First-principles data

The reaction Pb(NH3)* + NH3(g) → Pb(NH3)2* at a top Pb atom (originally bonded to 7 F) on β-PbF2(111) slab (1.35 nm² slab cell) was studied in r²SCAN+rVV10 (remark: not checked against measurements; a state may be metastable), where its reaction energy of the ligand uptake step equals -0.35 eV.